We ran MACE-MPA-0 (machine-learned potential) on Y5NiSe4 in I4/m and found that its wavenumber of the lowest-lying optical phonon at the Brillouin zone centre (negative if imaginary) is 71.51 cm-1. We ran PBEsol on MoPt₃Pd₃ in P6₃/m, no. 176 and found that its wavenumber of the lowest-lying optical phonon at the Brillouin zone centre (negative if imaginary) is 83.78 cm-1. We ran PBEsol on IrAl₆Si₂ in P6̄2m, no. 189 and found that its wavenumber of the lowest-lying optical phonon at the Brillouin zone centre (negative if imaginary) is 113.6 cm-1. We ran MACE-MPA-0 (machine-learned potential) on ZrAuCu in P6̄m2, no. 187 and found that its wavenumber of the lowest-lying optical phonon at the Brillouin zone centre (negative if imaginary) is 76.51 cm-1. We ran PET-OMat-S (machine-learned potential) on AuAg₂In in I4/mmm, no. 139 and found that its wavenumber of the lowest-lying optical phonon at the Brillouin zone centre (negative if imaginary) is 63.75 cm-1. When Mn₃Co₂ in C2/c, no. 15 is calculated with PBEsol, the wavenumber of the lowest-lying optical phonon at the Brillouin zone centre (negative if imaginary) is 142.5 cm-1. When AlGeTe₃ in P3̄1m, no. 162 is calculated with rVV10, the wavenumber of the lowest-lying optical phonon at the Brillouin zone centre (negative if imaginary) is 52.41 cm-1. When SrCo₂Ga₂ in I4/mmm, no. 139 is calculated with PBEsol, the wavenumber of the lowest-lying optical phonon at the Brillouin zone centre (negative if imaginary) is 96.61 cm-1. We ran PET-OMat-S (machine-learned potential) on Ni₂CuAl₂ in R3m, no. 160 and found that its wavenumber of the lowest-lying optical phonon at the Brillouin zone centre (negative if imaginary) is 82.87 cm-1. We ran PBEsol on Co₄Pd₃ in Immm, no. 71 and found that its wavenumber of the lowest-lying optical phonon at the Brillouin zone centre (negative if imaginary) is 80.92 cm-1. We ran PET-MAD-S 1.6 (machine-learned potential) on Pd₇SnGe₂ in I4/mmm, no. 139 and found that its wavenumber of the lowest-lying optical phonon at the Brillouin zone centre (negative if imaginary) is 68.86 cm-1. We ran MACE-MPA-0 (machine-learned potential) on Ba₄SbTe₂Cl in I4/mmm, no. 139 and found that its wavenumber of the lowest-lying optical phonon at the Brillouin zone centre (negative if imaginary) is 18.52 cm-1.